Computed values

hydroxylated monoclinic HfO2(-111), with 2.3 terminal OH and 2.3 bridging OH per nm², gain peak (mostly the bend of OH bonded to two Hf) in the infrared difference spectrum (after less before, reacting groups only, field normal to the surface, 20 cm-1 line width) of the step O-H* + O-HfCl3* → (O)2HfCl2* + HCl (earlier: HfCl4 binds at O-H and loses Cl as HCl), 1.3 nm² cell; r²SCAN+rVV10 (remark: not checked against measurements; the product may have lower forms); IR intensity gain per cell, expressed as a single line of equal peak height: 1.2 km/mol
non-crystalline HfO2 layer over a non-crystalline Al2O3 underlayer, Al atom (bonded to 5 O at 1.81 to 1.98 Å; 5.6 Å into the amorphous Al2O3 from the interface) in a stack; PBEsol ΔSCF on HSE06 geometries (remark: atoms' shifts narrowly missed their lab check; one small model of the interface; the frozen core made Al's shifts 12% off in test molecules); Al 2p binding energy shift relative to the average inside the amorphous Al2O3: -0.14 eV; initial-state Al 2p core-level shift with respect to the average line position inside the a-Al2O3: -0.08 eV; final-state (relaxation) component of the Al 2p chemical shift referenced to the mean peak position inside the amorphous Al2O3: -0.06 eV
N2H4/β-Mo2N(001) (mixed Mo/N termination); RPBE//rev-vdW-DF2 (remark: the same calculation in rev-vdW-DF2 missed its lab check on binding energies); ΔG_ads (harmonic approximation, 200 °C, 10 Pa): 0.48 eV; ΔG_ads (harmonic approximation, 300 °C, 10 Pa): 0.74 eV; ΔG_ads (harmonic approximation, 400 °C, 10 Pa): 1.00 eV
amorphous indium gallium oxide with an atomic In:Ga ratio of 3:1, O atom (bonded to 3 In and 1 Ga; 2.94 Å from the defect) at an O vacancy holding two H (charge +2; as one H on metal and a hydroxyl; the missing O was bonded to 3 In; nearest metals In at 1.8 Å, In at 2.2 Å, In at 2.3 Å, In at 3.7 Å and In at 3.7 Å); LAK on r²SCAN geometries (remark: such values missed their lab check; a learned potential made the glass); ¹⁷O QCC (C_Q): -2.37 MHz
rhombohedral lithium niobate (R3c, #161), Ru-on-Nb substitution (RuNb); DD-RSH-CAM; nearest-neighbour Ru–O distance, charge state 0: 1.85 Å; displacement of Ru from the lattice site in charge state 0: 0.08 Å; nearest-neighbour Ru–O distance, charge state -1: 1.85 Å; displacement of Ru from the lattice site in charge state -1: 0.13 Å; nearest-neighbour Ru–O distance, charge state -2: 2.01 Å; displacement of Ru from the lattice site in charge state -2: 0.16 Å
one iron atom on an unsupported 1H-MoTe2 monolayer with a pair of tellurium vacancies stacked directly above one another in the two faces; r²SCAN+rVV10 (remark: not checked against measurements; leaving the opening costs more); out-of-plane migration barrier through the layer from the landing site: 0.80 eV
zincblende GeSi, Co-on-Ge substitution (CoGe); HSE06; nearest-neighbour Co–Si distance, charge state 0: 2.33 Å; displacement of Co from the lattice site in charge state 0: 0.01 Å; nearest-neighbour Co–Si distance, charge state -1: 2.30 Å; displacement of Co from the lattice site in charge state -1: 0.02 Å; nearest-neighbour Co–Si distance, charge state -2: 2.29 Å; displacement of Co from the lattice site in charge state -2: 0.05 Å
gaseous SiEt, name: ethylsilicon; binary-encounter-Bethe (BEB) theory on Hartree-Fock orbitals with an ωB97M-V threshold (remark: not checked against measurements); Maxwellian electron-impact ionization rate coefficient at Te = 2 eV: 1.1e-15 m³/s; Maxwellian electron-impact ionization rate coefficient at Te = 3 eV: 5.2e-15 m³/s; Maxwellian electron-impact ionization rate coefficient at Te = 5 eV: 2.2e-14 m³/s; Maxwellian electron-impact ionization rate coefficient at Te = 10 eV: 8.8e-14 m³/s
*WO(CH3)F3 + *H → *WOF3 + *CH4 on W(110); harmonic transition-state theory on optB88-vdW//rev-vdW-DF2 (remark: the same calculation in rev-vdW-DF2 missed its lab check on barriers); lg(kf/s⁻¹) at 200 °C, site-normalised, unit coverages: 0.7; lg(kf/s⁻¹) at 300 °C, site-normalised, unit coverages: 3.0; lg(kf/s⁻¹) at 400 °C, site-normalised, unit coverages: 4.7; base-10 logarithm of the per-site reverse rate constant in s⁻¹ at 300 °C and unit coverages: -2.9
O-terminated TiN(111) (1 ML of O on the sites of the next N layer, with H on one third of the O atoms), S atom (in CH3O3S, which has no bond to the surface; bonded to 3 O and C; accepting an H bond from O) of reacted MeSO3H (split into CH3O3S (with no bond to the surface) and H (on O)), surface concentration Γ = 1.08 nm⁻²; r²SCAN ΔSCF on r²SCAN+rVV10 geometries (remark: not checked against measurements; an idealized termination; other products may be lower; the hole is probably overscreened in this small cell); core-level S 2p3/2 binding-energy shift (relative to S bonded to 3 O and C in gaseous MeSO3H, after adding the adsorbate-free surface's work function): -2.85 eV; final-state (screening) part of the S 2p3/2 shift (relative to S bonded to 3 O and C in gaseous MeSO3H, after adding the adsorbate-free surface's work function): -1.55 eV
aniline adsorbed on bare α-quartz SiO2(0001), closed by siloxane bridges, not dissociated, surface concentration 0.70E14 cm-2; RPBE-D3//r²SCAN+rVV10 (remark: not checked against measurements); binding energy to the surface (negative if bound): -0.48 eV
gaseous LaBr2(NH2), name: amidodibromolanthanum; binary-encounter-Bethe (BEB) theory on Hartree-Fock orbitals with an ωB97M-V threshold (remark: not checked against measurements; Hartree-Fock's electronic state may differ from DFT's); total electron-impact ionization cross section Q_ion(70 eV): 15.8 Å²; total electron-impact ionization cross section Q_ion(100 eV): 15.0 Å²; total electron-impact ionization cross section Q_ion(200 eV): 11.4 Å²; total electron-impact ionization cross section Q_ion(500 eV): 6.45 Å²; total electron-impact ionization cross section Q_ion(1000 eV): 3.85 Å²
the gas-phase dissociative ionization e⁻ + Ge2H6 → GeH3⁺ + GeH3 + 2 e⁻; ωB97M-V//ωB97X-D3(BJ) (remark: not checked against measurements); thermodynamic threshold energy at 0 K: 10.80 eV
the gas-phase ion-pair formation e⁻ + In(hfac) → In⁺ + hfac⁻ + e⁻, hfac: hexafluoroacetylacetonato; ωB97M-V//ωB97X-D3(BJ) (remark: not checked against measurements); thermodynamic threshold energy at 0 K: 5.99 eV
amorphous indium gallium oxide (1:2 In:Ga) with one O replaced by F, O site originally coordinated by three Ga at 1.93, 1.95 and 1.97 Å and one In at 2.15 Å; r2SCAN (remark: a learned potential made the glass; not checked against measurements; one site in one model; may include the glass's own relaxation; the ion has left its site, so it's more like an interstitial near a neutral vacancy); charge-state transition level (+/-) under the CBM: -0.78 eV
gaseous Ta(NtBu)Br, name: bromo(tert-butylimido)tantalum; ωB97X-D3(BJ) (remark: a ground state's spin is unsure); Ta–N interatomic distance: 1.738 Å; Ta–Br interatomic distance: 2.446 Å; angle Br-Ta-N: 120 °